{"formula": "amorphous 5:1:6 indium-gallium-zinc oxide", "case": "Zn atom (neighbours O at 1.98, 2.00, 2.02 and 2.07 Å; nearest metal Zn at 2.71 Å; 1.96 Å from the defect) at an O vacancy (charge +1; the missing O was bonded to 1 In, 1 Ga and 2 Zn; nearest metals Ga at 1.9 Å, In at 2.0 Å, Zn at 2.0 Å, Zn at 2.8 Å and Zn at 2.9 Å)", "xc": "LAK on r²SCAN geometries", "remark": "not checked against measurements; a learned potential made the glass; it may ionize in a larger cell; the isotropic part lacks core polarization; this form is never the stable one in HSE06", "⁶⁷Zn isotropic hyperfine parameter A_iso [MHz]": 25.2, "smallest-magnitude principal value of the ⁶⁷Zn hyperfine tensor [MHz]": 21.0, "intermediate-magnitude ⁶⁷Zn A-tensor principal component [MHz]": 22.5, "⁶⁷Zn hyperfine tensor eigenvalue of greatest magnitude [MHz]": 32.1}
{"formula": "α-cristobalite SiO2(101) with 4.9 NH2 per nm² and adsorbed AlCl3", "case": "molecularly adsorbed at 0.61 per nm²", "xc": "RPA+rSE@PBEsol//r²SCAN+rVV10", "remark": "not checked against measurements; counts from the monomer, though the vapour can be largely dimers; the surface is metastable, as it has a lower form", "E_ad (negative values indicate attraction to the surface) [eV]": -2.24}
{"formula": "SiO2/Si0.75Ge0.25(001) stack (unstrained substrate)", "case": "Ge atom (bonded to 1 H at 1.52 Å, 2 Si at 2.35 to 2.41 Å and 1 Ge at 2.42 Å; 1.4 Å into the Si0.75Ge0.25 from the interface) in a stack", "xc": "PBEsol ΔSCF on HSE06 geometries", "remark": "atoms' shifts narrowly missed their lab check; one small model of the interface; the alloy is an ordered stand-in", "Ge 2p CLS vs. mean BE inside Si0.75Ge0.25 [eV]": -0.17, "Ge 2p core-level shift in the initial-state approximation, referenced to the mean line inside the Si0.75Ge0.25 [eV]": -0.31, "final-state contribution to the Ge 2p core-level shift relative to the mean line inside the Si0.75Ge0.25 [eV]": 0.14}
{"formula": "Co(CO)(NO) on Si-terminated CoSi2(111)", "xc": "r²SCAN+rVV10//rev-vdW-DF2", "remark": "the same calculation in rev-vdW-DF2 missed its lab check", "formation energy referenced to solid Co and gas-phase CH4, H2O, NH3 and H2 [eV]": 3.70}